{"formula": "4H-silicon carbide", "case": "nearest-neighbor O_C–Ga_Si pair, 4H polytype, charge 0, spin 1/2, on the hexagonal site of Si and the quasi-cubic site of C, about C1 symmetry, nucleus: Si with 3 C at 1.85 Å, with the most spin", "xc": "r2SCAN on HSE06 geometries", "spin-up minus spin-down electron count in the atom's Voronoi cell [electrons]": 0.387}